First-principles data

Compound  System  Theory  Remark  Solution energy (taking up bixbyite Lu2O3 and giving off monoclinic HfO2) [eV per Lu]  Change in vacuum-level offset upon doping (face nearer the dopants minus far face) [eV]
isolated slab with 6 metal-atom layers built from bulk P42/nmc HfO2 in the (101) orientation  Miller indices based on a 3.6 × 3.6 × 5.2 Å unit cell, unpassivated, 2 Lu_Hf + 1 V_O per 45 Å² cell, Lu in the first subsurface cation layer  PBEsol on r2SCAN+rVV10 geometries  not checked against measurements; the doped film is only metastable  -0.594  -0.94